DFT results

Formula  Space group  Functional  Energy relative to the composition-weighted average of Na3PS2Se2 and Na3AsS2Se2 in their P21 forms [meV/atom]
Na6AsPS4Se4  P1  vdW-DF2  0.395